Computed values

transition-state theory on ωB97M-V//r2SCAN+rVV10 (no better than guessing on published processes) run on dimerized Ge(100) (2×1) with one Ge-H bond on every dimer atom vs. a-SiO₂ with [OH] = 4.1 nm⁻², initial uptake of GeH4 with no inhibitor, at 10 Pa precursor (remark: r2SCAN+rVV10 missed its lab check on sticking probabilities; first steps on ideal surfaces, not a film's selectivity; one patch of a glass that a learned potential made; the reference surface relaxed to a lower form; the slab has a lower form; this approach missed its lab check on selectivity) finished: uptake-rate ratio of hydrogen-passivated germanium to SiO₂ at 400 °C (log10 scale) = -3.4, uptake-rate ratio of hydrogen-passivated germanium to SiO₂ at 500 °C (log10 scale) = -2.9, uptake-rate ratio of hydrogen-passivated germanium to SiO₂ at 600 °C (log10 scale) = -2.4